1. ScGaAl2O6 [R3]: HSE06 computed bandgap energy 5.96 eV